{"formula": "low-cristobalite SiO2(101) carrying 4.9 single (Q³) SiOH groups per 100 Å²", "case": "reaction O-SnBr3* + H2O → O-SnBr2(OH)* + HBr (co-reactant's ligand exchange; following O-H* + SnBr4 → O-SnBr3* + HBr; the grafted Sn is bonded to one O of the surface), A_cell = 1.63 nm²", "xc": "r2SCAN+rVV10", "highest occupied orbital energy E_HOMO of the unreacted slab (vacuum level at zero) [eV]": -8.02, "energy of the slab's lowest unoccupied state relative to the vacuum level before reaction [eV]": -3.98, "change in outward electric dipole moment per cell on forming the activated complex from the unreacted surface [e Å]": -0.42}